DFT results

W2SnTe4Se2 [P3m1, No. 156] was studied in r²SCAN+rVV10, where its enthalpy of formation equals -0.08 eV atom⁻¹.

SrAg3Ga2 [P6/mmm, No. 191] was studied in AM05, where its minimum optical phonon frequency ω_min at the Γ point (imaginary modes negative) equals 60.30 cm⁻¹.